DFT results

Calculations on CrVTe₄ (space group C2/m, monoclinic) with r2SCAN+rVV10 yield an EFG tensor eigenvalue V_zz for Cr of -1.29 ×10²¹ V/m², a chromium electric field gradient (EFG) asymmetry parameter of 0.63, a magnitude of the Cr quadrupole coupling constant of 4.68 MHz, a highest ν_NQR(Cr) of 2.49 MHz, an EFG tensor eigenvalue V_zz for V of 3.93 ×10²¹ V/m² and a vanadium electric field gradient (EFG) asymmetry parameter of 0.79.
With DFT (r2SCAN), we obtain for Sr₅Mg₁₉Si₁₂ (space group P-62m, hexagonal) a mean Bader basin volume V_Bader of Sr of 20.6 Å3, a mean Bader basin volume V_Bader of Mg of 7.2 Å3 and a mean Bader basin volume V_Bader of Si of 46.5 Å3.
Calculations on La3Pd2Zn2Ge4 (space group Immm) with DFT (r2SCAN) yield an interband contribution to ε_2 at 0.5 eV of 44, an interband contribution to ε_2 at 0.75 eV of 31, an interband contribution to ε_2 at 1 eV of 25, an interband contribution to ε_2 at 1.25 eV of 19, an interband contribution to ε_2 at 1.5 eV of 18 and an interband contribution to ε_2 at 2 eV of 17.
With DFT (r2SCAN), we obtain for YScSe₃ (space group Cmcm, orthorhombic) a hydrostatic pressure coefficient of the energy gap of -33.2 meV/GPa, a calculated hydrostatic deformation potential of the gap (dE_g/dlnV) of 2.48 eV, a calculated slope of the minimum direct gap vs. ln(V/V_0) of 1.51 eV and a hydrostatic bulk modulus of 74.7 GPa.